Calculated properties

1. Si, substitutional B atom complexed with a substitutional N atom, charge 0, C3v symmetry, local vibrational mode: the 2nd highest of 2, 2-fold degenerate: r2SCAN KE(defect N)/KE(mode) 0.79, largest single-atom fractional contribution to the mode kinetic energy among the 3 Si neighbors 1.84 Å away from the N of the defect 0.07, fraction of the mode's kinetic energy on a Si atom 1.84 Å from the defect's N atom (2nd largest fraction among 3 such atoms) 0.07, 3rd highest kinetic energy distribution (KED) fraction among the 3 silicon atoms 1.84 Å from the defect's nitrogen 0.07
2. wurtzite GaN in P63mc, Si on Ga's site next to interstitial H, charge 0, Cs symmetry, local vibrational mode: the 3rd highest of 11: r2SCAN KE(defect H)/KE(mode) 0.94, normalized kinetic energy distribution (KED) weight in the mode for a neighboring N atom 1.82 Å away from the defect's Si 0.03, vibration angle of the defect's H atom with respect to the c-axis 17 degrees
3. monoclinic ZrO2 in P21/c, Si on Zr's site next to interstitial H, charge +1, C1 symmetry, local vibrational mode: the highest of 6, mainly a stretch of O-H: r2SCAN KE(defect H)/KE(mode) 0.94, normalized kinetic energy distribution (KED) weight in the mode for a neighboring O atom 0.99 Å away from the defect's H 0.06
4. monoclinic Ga₂O₃, Si dopant on a Ga site, charge +1, at a 4-fold site of Ga, Cs symmetry, local vibrational mode: the highest of 4, mainly a stretch of O-Si: r2SCAN normalized kinetic energy distribution (KED) weight in the mode for a neighboring O atom 1.65 Å away from the defect's Si 0.43, KE(defect Si)/KE(mode) 0.37, normalized kinetic energy distribution (KED) weight in the mode for a neighboring O atom 1.66 Å away from the defect's Si 0.07
5. monoclinic InGaZnO₄ in P2/m, Li dopant on a Zn site complexed with a N dopant on an O site, Ga and Zn ordered in rows, charge +3, C1 symmetry, local vibrational mode: the highest of 3 found about its light atoms: r2SCAN (remark: further local modes may be missing) KE(defect N)/KE(mode) 0.56, normalized kinetic energy distribution (KED) weight in the mode for a neighboring O atom 1.33 Å away from the defect's N 0.34, normalized kinetic energy distribution (KED) weight in the mode for a neighboring O atom 1.40 Å away from the defect's N 0.08
6. alpha-quartz SiO₂ in P3₂21, Sn dopant on a Si site complexed with H in an interstitial position, charge +1, C1 symmetry, local vibrational mode: the highest of 2, mainly a stretch of O-H: r2SCAN KE(defect H)/KE(mode) 0.94, normalized kinetic energy distribution (KED) weight in the mode for a neighboring O atom 0.99 Å away from the defect's H 0.06, vibration angle of the defect's H atom with respect to the c-axis 80 degrees
7. m-HfO₂, C dopant on an O site complexed with a C dopant on an O site, charge +2, at a 3-fold site of O, C1 symmetry, local vibrational mode: the only one, mainly a stretch of C-C: r2SCAN E_kin(atom)/E_kin(mode) for the other of the two C atoms in the defect 0.50, proportion of the vibrational mode's kinetic energy carried by one atom of the defect's carbon pair 0.50
8. beta-Si₃N₄ in P6₃/m, C dopant on a Si site complexed with a Mg dopant on a Si site, charge 0, C1 symmetry, local vibrational mode: the 4th highest of 4 found about its light atoms, mostly of atoms other than the defect's C, in a phonon gap: r2SCAN (remark: further local modes may be missing; may lie within the host's longitudinal optical band) modal KE fraction (nearby N, higher value of 2) 0.23, normalized kinetic energy distribution (KED) weight in the mode for a neighboring N atom 1.32 Å away from the defect's C 0.18, fractional contribution of a nearby nitrogen atom to the kinetic energy of the mode (lesser of 2 such contributions) 0.15, normalized kinetic energy distribution (KED) weight in the mode for a neighboring N atom 1.40 Å away from the defect's C 0.10, mode KE fraction on one nearby Si 0.08, KE(defect C)/KE(mode) 0.03
9. corundum (Al₂O₃), C dopant on an O site complexed with Cu in an interstitial position, charge -1, C1 symmetry, local vibrational mode: the highest of 2: r2SCAN KE(defect C)/KE(mode) 0.82, normalized kinetic energy distribution (KED) weight in the mode for a neighboring Al atom 1.86 Å away from the defect's C 0.06, normalized kinetic energy distribution (KED) weight in the mode for a neighboring Al atom 1.89 Å away from the defect's C 0.04, vibration angle of the defect's C atom with respect to the c-axis 45 degrees
10. bixbyite In₂O₃, Si dopant on an In site complexed with H in an interstitial position, charge +2, C1 symmetry, local vibrational mode: the 6th highest of 7: r2SCAN KE(defect Si)/KE(mode) 0.32, normalized kinetic energy distribution (KED) weight in the mode for a neighboring O atom 1.70 Å away from the defect's Si 0.30, normalized kinetic energy distribution (KED) weight in the mode for a neighboring O atom 1.69 Å away from the defect's Si 0.28, vibration angle of the defect's Si atom from a ⟨100⟩ direction 15 degrees
11. monoclinic ordered Hf₀.₅Zr₀.₅O₂ in Pc, O vacancy complexed with H in an interstitial position, polar orthorhombic phase, Hf and Zr in alternate (001) planes, charge -3, at a 3-fold site of O, C1 symmetry, local vibrational mode: the highest of 3: r2SCAN KE(defect H)/KE(mode) 0.99
12. zinc blende Si₀.₅Ge₀.₅, B dopant on a Ge site complexed with H in an interstitial position, an ordered alloy, charge 0, C3v symmetry, local vibrational mode: the 2nd highest of 6, 2-fold degenerate: r2SCAN KE(defect B)/KE(mode) 0.80, largest single-atom fractional contribution to the mode kinetic energy among the 3 Si neighbors 2.08 Å away from the B of the defect 0.06, fraction of the mode's kinetic energy on a Si atom 2.08 Å from the defect's B atom (2nd largest fraction among 3 such atoms) 0.06, 3rd highest kinetic energy distribution (KED) fraction among the 3 silicon atoms 2.08 Å from the defect's boron 0.06